First-principles data

AlSF [P-6m2], gap: HSE06, wavelength: 589, thickness: 500 | PBE | calculated Kane parameter Ep for the transition across the lowest direct bandgap: 0.23 eV
Mg3NCl3 [Pm-3m] | r2SCAN+rVV10 | ΔEf: -1.50 eV atom⁻¹